First-principles data

PW91 predicts that the (110) face of carobbiite (KF) (d_slab = 3.8 Å) has a calculated minimum direct band gap of 4.820 eV. Experimentally, bulk KF (rock-salt, Fm-3m) has a band gap of 11.0 eV (approximate).